First-principles data

We ran HSE06 on V_O near the Al2O3/GaN(0001) interface (4.8 Å inside the a-Al2O3 layer, measured from interface 1 with the Ga-face (0001) of GaN, site bonded to 3 Al atoms, with the Fermi level at the GaN VBM and the O2 molecule as the chemical-potential reference) (remark: one site in one model; a lower structure may be missing; not checked against measurements) and found that its defect formation energy E_f for q = +2 is 2.00 eV.

We ran RPBE on a copper adatom on the (111) face of fcc copper (ideal, unreconstructed surface) (remark: not checked against measurements) and found that its energy of formation, E_f, measured from the bulk is 0.70 eV.

When one added water molecule (whole or as two hydroxyls) in amorphous In-Zn oxide (In:Zn = 1:3) (mean over sites beside voids, Fermi level at the conduction band minimum, against water vapour) is calculated with HISS (remark: a learned potential made the glass; not checked against measurements, and a related check on crystals missed; without dispersion; the sites that gave a value needn't be typical), the formation energy (charge 0, as a whole molecule) is -0.47 eV.

We ran HISS on amorphous InGaZnO4 (quenching rate = 3 K/ps) containing one interstitial N2 molecule (at a site beside a void where it rests at charge 0 as an N2 molecule, with N bonded to Zn at 2.18 Å, and N bonded to In at 2.42 Å, Fermi level at the conduction band minimum, against N2 gas) (remark: a learned potential made the glass; not checked against measurements; without dispersion; one site in one model) and found that its E^f (q = 0) is 1.38 eV.